First-principles data

r2SCAN gives an O vacancy with added H near the interface of Al2SiO5 on GaN(0001) (0.8 Å into the amorphous Al2SiO5 from interface 1, the Ga face, (0001), of GaN against Al2SiO5) (remark: one site in one model; shallow levels aren't counted; the passivant doesn't stay bonded at the defect) a stable charge with the Fermi level at the VBM of GaN of 3 e and a stable charge with the Fermi level at the CBM of GaN of 1 e.
HSE06 gives a gallium vacancy near the interface of SiO$_{2}$ with the (1-100) surface of GaN (depth 4.3 Å in GaN from interface 2, 4 N nearest neighbours) (remark: one site in one model; shallow levels aren't counted; the defect moves or rebonds away from this site) a stable charge with the Fermi level at the VBM of GaN of 3 e and a stable charge with the Fermi level at the CBM of GaN of -3 e.